Simulation summary

baddeleyite-type tantalum oxynitride, element: N, hole: whole
functional: HSE06, with a whole hole
first inflection point of the N K-edge (HSE06): 396.8 eV
N K-edge first-peak energy (HSE06): 399.15 eV
HSE06 absorption cross section at the first N K-edge peak: 0.965 Mb
energy of the strongest N K-edge peak (HSE06): 401.3 eV

orthorhombic Li2TaN2F in Pmmn, no. 59, element: N, hole: whole
functional: HSE06, with a whole hole
first inflection point of the N K-edge (HSE06): 396.9 eV
N K-edge first-peak energy (HSE06): 397.65 eV
HSE06 absorption cross section at the first N K-edge peak: 1.143 Mb
energy of the strongest N K-edge peak (HSE06): 403.0 eV